DFT results

Crystal & Space group & Case & Method & eQV_zz/h (⁶⁷Zn) [MHz] & Voronoi atomic spin population ρ [electrons] \\
\hline
wurtzite ZnO & P63mc & Al on Zn's site next to Cu on Zn's site, charge +1, spin 1/2, about Cs symmetry, nucleus: Zn with 4 O at 1.97 to 1.99 Å, 3.18 Å from the atom with the most spin, mean of 2 alike & PBEsol on HSE06 geometries & -3.37 & 0.003 \\